DFT results

According to HSE, La₂Ti₂O₅Se₂ (space group I4/mmm) (on the lattice of La2Hf2O5Se2) has a theoretical bandgap of 1.39 eV. At the rSCAN level, CdCu₂I₄ (space group I4̄2m) shows a theoretical bandgap of 1.65 eV. At the M06-HF level, hafnium ditelluride (space group I4̄2d) (on the lattice of GeTe2) shows a theoretical bandgap of 5.21 eV. At the LAK level, Ta2Cd (space group I4/mmm) shows a theoretical bandgap of 0.00 eV. At the TASK level, ZrTaGaC (space group P6̄m2) shows a theoretical bandgap of 0.00 eV. At the HSE06+D3 level, Hf₃PtS₂Se₆ (space group P2/m) (-0.5% uniaxial strain along [010]) shows a theoretical bandgap of 0.87 eV. At the r²SCAN level, Zr₂MnIr₂CuAl₂ (space group P4̄m2) (P-4m2 order with 33% unlike pairs) shows a theoretical bandgap of 0.00 eV. At the r²SCAN level, NbPt₂ (space group Fd3̄m) shows a theoretical bandgap of 0.00 eV. At the HSE06+D3 level, C8H20Cu2I2N4S4 (space group P-1) (+1.5% biaxial strain in the (010) plane) shows a theoretical bandgap of 3.30 eV. At the HSEsol level, double perovskite Ba₂MnMoO₆ shows a theoretical bandgap of 1.56 eV. According to optB88-vdW, K₂HfHF₅ (space group Amm2) (at 4 GPa) has a theoretical bandgap of 5.26 eV. According to HSE, In₂Al₄As₃P₃ (space group P3m1) (+1.5% biaxial strain in the (0001) plane) has a theoretical bandgap of 1.61 eV. At the HSE level, Rh₄BiP₃S₄ (space group R3) shows a theoretical bandgap of 1.67 eV. According to r²SCAN, Pt4B (space group R-3m) has a theoretical bandgap of 0.00 eV. According to HSE, In₂GaSb₃ (space group C2/m) has a theoretical bandgap of 0.00 eV. At the HSE level, Pb₂S₃ (space group P2₁/c) shows a theoretical bandgap of 0.47 eV.